DFT results

[HSE06 ΔSCF on r²SCAN geometries] amorphous phase of In-Ga-Zn-O with 1:3:6 cation stoichiometry, O atom (of a hydroxyl; neighbours Ga at 1.87 Å (which has 5 O), Zn at 2.05 Å (4 O); H at 1.022 Å; 1.02 Å from the defect) at interstitial H (charge +1; as a hydroxyl; nearest metals Ga at 2.4 Å, Ga at 2.5 Å, Zn at 2.6 Å, Zn at 2.7 Å and Ga at 2.9 Å) (remark: a learned potential made the glass; without the cell's charged background, about 0.2 eV higher per unit of positive charge): O 1s XPS binding energy shift vs. the mean over O atoms in the defect-free film = 1.24 eV
[HSE06 ΔSCF on r²SCAN geometries] amorphous In-Ga oxide (In:Ga = 1:5), O atom (neighbours Ga at 1.89 Å (which has 4 O), Ga at 1.95 Å (5 O), Ga at 2.13 Å (5 O), In at 2.64 Å (6 O); 1.8 Å from the defect) at an O vacancy (charge +2; the missing O was bonded to 3 Ga; nearest metals Ga at 1.9 Å, Ga at 1.9 Å, Ga at 2.0 Å, Ga at 3.5 Å and Ga at 3.6 Å) (remark: not checked against measurements; a learned potential made the glass; without the cell's charged background, about 0.2 eV higher per unit of positive charge): O 1s XPS binding energy shift vs. the mean over O atoms in the defect-free film = 0.37 eV
[HSE06 ΔSCF on r²SCAN+rVV10 geometries] hydroxylated α-Al2O3(0001), with 15.3 bridging OH per nm², O atom (in a molecule with no bond to the surface; bonded to H and C; accepting 2 H bonds from O, donating an H bond to O) of intact adsorbed BuOH, coverage 0.73 per nm² (remark: not checked against measurements): core-level O 1s binding-energy shift (relative to O bonded to H and C in gaseous BuOH) = -1.95 eV
[HSE06 ΔSCF] a-Al2O3/a-InGaZn4O7 stack, O atom (bonded to 1 H at 0.97 Å, 1 Ga at 1.88 Å, 1 Zn at 1.96 Å and 1 In at 2.30 Å; bonded to the added H; 4.2 Å into the amorphous InGaZn4O7 from the interface) at C on O's site with added H (charge +7; 2.8 Å into the amorphous InGaZn4O7 from the interface) in a stack (remark: atoms' shifts narrowly missed their lab check; one small model of the interface; includes a wider rearrangement of the stack; an unsure alignment; atoms move off their sites): EB − ⟨EB⟩ for O 1s (average taken inside the amorphous InGaZn4O7 without the defect) = 3.05 eV